Simulation summary

[r2SCAN] amorphous ternary oxide containing gallium and zinc in a mole ratio of 1 to 1, O atom (bonded to 1 Ga and 3 Zn; 3.50 Å from the defect) at an O vacancy (charge +2; the missing O was bonded to 2 Ga and 1 Zn; nearest metals Ga at 2.0 Å, Ga at 2.1 Å, Zn at 2.5 Å, Ga at 3.3 Å and Ga at 3.4 Å) (remark: such values missed their lab check; a learned potential made the glass): ¹⁷O QCC (C_Q) = 1.35 MHz, EFG asymmetry parameter η = 0.74
[G0W0@ωB97X-D3(BJ)//ωB97X-D3(BJ)] gaseous TiMe2, name: dimethyltitanium (remark: not checked against measurements): negative of the energy of occupied level 1 relative to vacuum, counted from the highest, degenerate levels grouped = 6.9 eV, negative of the energy of occupied level 2 relative to vacuum, counted from the highest, degenerate levels grouped = 7.7 eV, negative of the energy of occupied level 3 relative to vacuum, counted from the highest, degenerate levels grouped = 8.8 eV, negative of the energy of occupied level 4 relative to vacuum, counted from the highest, degenerate levels grouped = 9.7 eV, negative of the energy of occupied level 5 relative to vacuum, counted from the highest, degenerate levels grouped = 9.8 eV, negative of the energy of occupied level 6 relative to vacuum, counted from the highest, degenerate levels grouped = 13.3 eV
[RPBE] single Zn adatom at a close-packed step of Ir(100): step-foot site energy referenced to the terrace = -0.116 eV
[DD-r²SCAN] rutile TiO₂, Mn on the Ti site (MnTi), net magnetization 4 μB (q = +1), 3 μB (q = 0) (remark: the same atoms are lower as another defect; depends on the cell's size; the host also self-traps holes; such values missed their lab check): vertical photoionization energy for hole emission from charge state +1 = 1.52 eV